compound & case & theory & remark & result \\
\hline
hexagonal lanthanum oxide & substitutional copper impurity at the lanthanum site, total magnetic moment 0 μB for q = 0 and 1 μB for q = -1 & DD-r2SCAN & it has rearranged away from the named sites; such values missed their lab check & relaxation energy (charge 0, from the geometry of charge -1) 1.27 eV; Huang Rhys factor (charge 0, from the geometry of charge -1) 28; effective phonon energy (charge 0, along the 0/-1 configuration coordinate) 41 meV; relaxation energy (charge -1, from the geometry of charge 0) 1.32 eV; Huang Rhys factor (charge -1, from the geometry of charge 0) 34; effective phonon energy (charge -1, along the 0/-1 configuration coordinate) 35 meV \\
pristine Rh(111) & band of the umbrella of CH3 bonded to Al and Rh (one mode per cell) at the reacting site before the step Cl* + AlMe2* → AlMe2Cl (earlier: AlMe2Cl monomer dissociates at its bond to Cl), simulation cell of 1.0 nm² & rev-vdW-DF2 & not checked against measurements & infrared intensity (per cell, field normal to the surface) 0.2 km/mol \\